Task: estimate the LDA on r2SCAN+rVV10 geometries result for a free-standing (001) film of 6 cation layers cut from β (C2/m) Ga2O3 (indexed on a 12.2 × 3.0 × 5.8 Å cell, 2×1 cell, with 1 H2O taken up on each face per 37 Å² cell) (remark: not checked against measurements).
Answer: energy relative to the bulk β (C2/m) phase and free H2O at 0 K 99.3 meV per cation